Simulation summary

amorphous SiO2 with 2.1 OSiMe3 and 2.1 OH per nm², C atom (in C2H4O2; bonded to 2 O and C, and to C of the surface) of reacted acetic acid (turned into C3H7O2 (with CH3 from the slab, on Si)), coverage 0.69 per nm² by r2SCAN ΔSCF on r2SCAN+rVV10 geometries (remark: not checked against measurements; one small patch, and a learned potential made the glass; the surface is metastable, as it has a lower form; other products may be lower) → C 1s BE shift (reference: C attached to C and 2 O in AcOH vapor) -2.54 eV, C 1s BE shift due to initial-state effects (ref. C bound to 2 O and C in AcOH vapour) -0.98 eV, C 1s BE shift due to final-state effects (ref. C bound to 2 O and C in AcOH vapour) -1.56 eV